Simulation summary

Formula & Case & Theory & C-F distance [Å] & C-N distance [Å] & F-C-N angle [degrees] \\
\hline
gaseous FCN⁺ & doublet, cation of: cyanogen fluoride & ωB97X-D3(BJ) & 1.202 & 1.215 & 180 \\